DFT results

Y5Al (C2/m); r2SCAN; minimum Y–Al interatomic distance: 3.08 Å; first-neighbor distance r(Y–Y): 3.38 Å
orthorhombic PtAgAu₁₄ (Amm2); r2SCAN; minimum Ag–Au interatomic distance: 2.87 Å; first-neighbor distance r(Au–Au): 2.87 Å; minimum Pt–Au interatomic distance: 2.88 Å
monoclinic K₂CeU₂Se₆ (C2/m); r2SCAN+rVV10; minimum U–Se interatomic distance: 2.89 Å; minimum Ce–Se interatomic distance: 2.97 Å; minimum K–Se interatomic distance: 3.31 Å
C24H10Cl4N2 (C2/c); r2SCAN+rVV10; minimum C–H interatomic distance: 1.08 Å; minimum C–N interatomic distance: 1.16 Å; first-neighbor distance r(C–C): 1.36 Å; minimum C–Cl interatomic distance: 1.70 Å
tetragonal CuAu₅Zn₄ (P4/mmm); r2SCAN; minimum Au–Zn interatomic distance: 2.69 Å; minimum Cu–Au interatomic distance: 2.69 Å
orthorhombic SrCaRh (Pmma); r2SCAN; first-neighbor distance r(Rh–Rh): 2.70 Å; minimum Ca–Rh interatomic distance: 3.00 Å; minimum Sr–Rh interatomic distance: 3.11 Å
orthorhombic CeCoGe₂ (Cmcm); r2SCAN; minimum Co–Ge interatomic distance: 2.30 Å; minimum Ce–Ge interatomic distance: 3.14 Å
triclinic BrF₂ (P1); r2SCAN+rVV10; minimum Br–F interatomic distance: 1.80 Å
SnAtBr (Pnma); r2SCAN+rVV10; minimum Sn–Br interatomic distance: 2.76 Å; minimum Sn–At interatomic distance: 3.15 Å
orthorhombic Y₂AuIn (Amm2); r2SCAN; minimum Au–In interatomic distance: 2.98 Å; minimum Y–Au interatomic distance: 3.06 Å
rhombohedral Sr₆HoSc(BO₃)₆ (R-3); r2SCAN; minimum B–O interatomic distance: 1.36 Å; minimum Sc–O interatomic distance: 2.09 Å; minimum Ho–O interatomic distance: 2.26 Å; minimum Sr–O interatomic distance: 2.52 Å
SrPt2AlSi (I-4m2); r2SCAN; minimum Pt–Al interatomic distance: 2.47 Å; minimum Pt–Si interatomic distance: 2.47 Å; minimum Sr–Pt interatomic distance: 3.31 Å
orthorhombic CrRh₅Ga₄ (Pmmm); r2SCAN; minimum Rh–Ga interatomic distance: 2.51 Å; minimum Cr–Rh interatomic distance: 2.68 Å
cubic Fe₄O₄(AsO₄)₃ (P-43m); r2SCAN+U; minimum As–O interatomic distance: 1.69 Å; minimum Fe–O interatomic distance: 1.87 Å
monoclinic SrCa₇Mn₇TiO₂₂ (Cm); r2SCAN+U; minimum Ti–O interatomic distance: 1.74 Å; minimum Mn–O interatomic distance: 1.88 Å; minimum Ca–O interatomic distance: 2.29 Å; minimum Sr–O interatomic distance: 2.50 Å
tetragonal Tl₃ZnBr₅ (I4/mcm); r2SCAN+rVV10; minimum Zn–Br interatomic distance: 2.40 Å; minimum Tl–Br interatomic distance: 3.25 Å